Within optB88-vdW, WReSe4 [P21/m] (at 6 GPa) is found to have a density of electronic states g(E) within roughly 0.4 eV on either side of the Fermi level of 0.319 states/eV per atom.